* ZrSi2 (space group P6222): r2SCAN (remark: metallic, and in good metals electrons carry most of the heat) carrier thermal conductivity at 300 K according to the Wiedemann–Franz law 28 W/m·K, Pugh's ratio B/G 1.32, longitudinal elastic wave velocity (v_l) 7.46 km s⁻¹, transverse acoustic velocity 4.58 km s⁻¹, average elastic wave velocity v_m 5.06 km s⁻¹, characteristic Debye temperature Θ 590 K, minimum phonon thermal conductivity 1.4 W/m·K; vs expt.: ZrSi2 (Cmcm): Debye temperature 678 K
* CeMg12 (space group I4/mmm): r2SCAN formation enthalpy -0.04 eV/atom
* YbSe2 (ytterbium selenide) (space group P4/nmm): r2SCAN intraband plasma frequency 4.34 eV, rms band velocity at the Fermi level 3.03 ×10⁵ m/s, interconnect figure of merit ρλ 16.5 ×10⁻¹⁶ Ω m², minimum plasma frequency 0.85 eV, largest principal plasma frequency 5.28 eV, electrical resistivity times electron mean free path (ρ·λ) for transport along the best axis 11.7 ×10⁻¹⁶ Ω m²
* Y-Rh-Ga compound Y2Rh3Ga (space group R-3m): r2SCAN Ga 4p electron count per atom (filled states) 2.2, barycentre of the filled part of the Ga 4p band referenced to the Fermi energy -3.24 eV
* SrP2S6 (space group C2/c): r2SCAN+rVV10 Bader volume averaged over Sr sites 20.1 Å3, Bader volume averaged over P sites 10.3 Å3, Bader volume averaged over S sites 29.9 Å3
* Ba-Mg-Rh-Zn compound BaMg2RhZn (space group P4/mmm): r2SCAN real part ε_1 of the complex permittivity for 633 nm light 5.8, optical dielectric constant (imaginary part, 633 nm) 12
* KTmCdBr6 (potassium thulium cadmium bromide) (space group P-31c): r2SCAN+rVV10 shifted to the HSE06 gap (remark: 4f levels left out) optical absorption edge at 1 μm⁻¹ (direct transitions only) 4.78 eV, theoretical absorption onset energy minus bandgap 0.05 eV, optical absorption edge at 10 μm⁻¹ (direct transitions only) 5.13 eV, direct-transition absorption coefficient α(589 nm) 0.00 per μm, η_max of an ideal 0.5 μm thick solar cell (direct transitions only) 0.0 %
* CrMn2As4 (space group C2/m): r2SCAN main component V_zz of the EFG tensor at Cr -0.54 ×10²¹ V/m², asymmetry parameter of the electric field gradient at Cr 0.25, Cr NQCC (absolute value) 1.96 MHz, highest-frequency Cr NQR line 0.993 MHz, main component V_zz of the EFG tensor at Mn -1.48 ×10²¹ V/m², asymmetry parameter of the electric field gradient at Mn 0.83
* Ta2V3Ir (space group P63/mmc): r2SCAN Bader volume averaged over Ta sites 16.2 Å3, Bader volume averaged over V sites 11.8 Å3, Bader volume averaged over Ir sites 22.4 Å3
* La-Ga-Bi compound La2GaBi4 (space group P-4m2): r2SCAN+rVV10 average interband ε₂ between 800 and 2500 nm 20
* MnHfO3 (manganese hafnium oxide) (space group R-3): r2SCAN+U shifted to the HSE06 gap real part of the refractive index at 589 nm with the electric field perpendicular to c 2.07, refractive index n_c at 589 nm 2.00
* Bi2FeTiO6 (bismuth iron titanium oxide) (space group P1): r2SCAN+U mean-field transition temperature T_MF 5.2 K, Curie-Weiss temperature θ_CW -6.4 K, spin wave (SW) bandwidth W_SW 0.91 meV, highest magnon speed 0.42 km s⁻¹
* Ti-Ta-W-Mo compound TiTa2W2Mo4 (space group C2/m): r2SCAN bulk modulus 244 GPa
* Ca-Pt-Zn compound CaPt4Zn4 (space group P4_2/nmc): r2SCAN intraband plasma frequency 4.13 eV, rms band velocity at the Fermi level 5.69 ×10⁵ m/s, interconnect figure of merit ρλ 17.5 ×10⁻¹⁶ Ω m², minimum plasma frequency 3.44 eV, largest principal plasma frequency 5.24 eV, electrical resistivity times electron mean free path (ρ·λ) for transport along the best axis 11.5 ×10⁻¹⁶ Ω m²
* Mg-Ag-In compound Mg2Ag5In5 (space group Pmmm): r2SCAN Ag 4d contribution to N(E_F) in states per eV per Ag atom 0.048, In 5s contribution to N(E_F) in states per eV per In atom 0.11, In 5p contribution to N(E_F) in states per eV per In atom 0.39
* Rb2MgZr2Se6 (space group C2/m): r2SCAN+rVV10 Rb 4p electron count per atom (filled states) 6.0, centroid of the occupied Rb 4p PDOS (E_VBM = 0) -10.94 eV, Zr 4d electron count per atom (filled states) 2.6, Se 4p electron count per atom (filled states) 4.9, centroid of the occupied Se 4p PDOS (E_VBM = 0) -2.07 eV